Simulation summary

Compound  Case  Theory  Remark  Core-level Mo 3d5/2 binding energy (from the Fermi level, calibrated to one measured line) [eV]  Core-level Mo 3d5/2 binding-energy shift (relative to the substrate's own line) [eV]
clean Mo(110)  surface Mo atom (bonded to 10 Mo, and to Cl and W of the adsorbate; level with the adsorbate-free surface's top heavy atom; one of 2 alike) beside intact adsorbed WCl5, coverage 0.89 × 10¹⁴ cm⁻²  PBEsol ΔSCF on r2SCAN+rVV10 geometries  its lab check passed, but had no case like this; at best metastable, as a reacted form is lower  227.60  -0.30